the reaction HCOOH* → HCOO* + H* on Ru(0001) precovered with 1.9 (Cp) per nm², 1.59 nm² cell / rev-vdW-DF2 (remark: not checked against measurements) / reaction energy with each species adsorbed separately -1.38 eV
non-crystalline In–Ga–Zn oxide with [In]:[Ga]:[Zn] = 3:1:1, O atom (bonded to 2 In and 2 Ga at 1.90 to 2.62 Å), quenched structure 7, no defects / r2SCAN (remark: such values missed their lab check; a learned potential made the glass) / ¹⁷O quadrupole coupling C_Q (eQV_zz/h) 4.79 MHz / η (EFG) 0.44